Computed values

According to HSE06, Ti<sub>3</sub>V<sub>3</sub>Ir<sub>2</sub> [R32, #155] has a calculated band gap of 0.00 eV. According to HSE06, SrPbMgH<sub>6</sub> [P3m1, #156] has a calculated band gap of 2.22 eV. At the SCAN0 level, Xe [Im-3m, #229] (at 2 GPa) shows a calculated band gap of 8.54 eV. As measured, Xe (solid) has a band gap of 9.3 eV (solid, at zero pressure). At the HSE06 level, Ba3SrMg2Si4O14 [Cm] (+3% uniaxial strain along [010], other dimensions held) shows a calculated band gap of 6.04 eV.